Computed values

Crystal; System; Theory; Remark; Result
cadmium-doped 4H-SiC (P6_3mc) containing 3.0×10²¹ cm⁻³ of substitutional Cd_C (6.25% of that sublattice); neutral dopants periodically arranged on hexagonal sites (4 Si neighbors, symmetry 3m), undoped lattice constants from r2SCAN, SOC omitted; LAK on r2SCAN geometries; "not checked against measurements; the structure may be peculiar to so small a cell; another form is close in energy, and other methods may prefer it; the conduction band edge is ill-defined"; "shift of the fourth-lowest sublevel of the split conduction band minimum upon doping 0.427 eV; share of the conduction band edge spectral weight carried by its fourth-lowest sublevel 18 %"
2H-MoS2 (P63/mmc) with a substitutional Cl_S density of 7.7×10²⁰ cm⁻³ (2.08% of the S sublattice); bulk van der Waals crystal, ordered neutral dopants, lattice fixed at undoped-host r2SCAN+rVV10 values, m (Cs) site, without spin-orbit coupling; r2SCAN on r2SCAN+rVV10 geometries; "not checked against measurements; another form is close in energy, and other methods may prefer it"; "shift on doping of the fourth-lowest level into which the conduction band edge splits (majority spin) 0.021 eV; spectral weight of the fourth-lowest level into which the conduction band edge splits (majority spin) 17 %"
2H-WS2 (P63/mmc) with a substitutional Ru_W density of 7.7×10²⁰ cm⁻³ (4.17% of the W sublattice); bulk layered crystal, periodic neutral dopants, undoped r2SCAN+rVV10 lattice, site symmetry mm2, no SOC; TASK on r2SCAN+rVV10 geometries; "not checked against measurements; another form is close in energy, and other methods may prefer it"; "shift of the fourth-lowest sublevel of the split conduction band minimum upon doping 0.037 eV; share of the conduction band edge spectral weight carried by its fourth-lowest sublevel 21 %; shift on doping of the fifth-lowest level into which the conduction band edge splits 0.234 eV; spectral weight of the fifth-lowest level into which the conduction band edge splits 12 %"
oxygen-doped 4H-SiC (P6_3mc) containing 3.0×10²¹ cm⁻³ of substitutional O_C (6.25% of that sublattice); ordered neutral dopants, h site next to 4 Si, undoped-host r2SCAN lattice, site symmetry Cs, no SOC; HSE06 on r2SCAN geometries; "not checked against measurements; the structure may be peculiar to so small a cell; another form is close in energy, and other methods may prefer it; the conduction band edge is ill-defined"; "shift of the fourth-lowest sublevel of the split conduction band minimum upon doping 0.473 eV; share of the conduction band edge spectral weight carried by its fourth-lowest sublevel 10 %; shift on doping of the fifth-lowest level into which the conduction band edge splits 0.568 eV; spectral weight of the fifth-lowest level into which the conduction band edge splits 10 %"